Simulation summary

Cu3YP2 [P-3m1, no. 164] | optB88-vdW | D(E) averaged from about 0.4 eV below to about 0.4 eV above EF: 0.106 states/eV per atom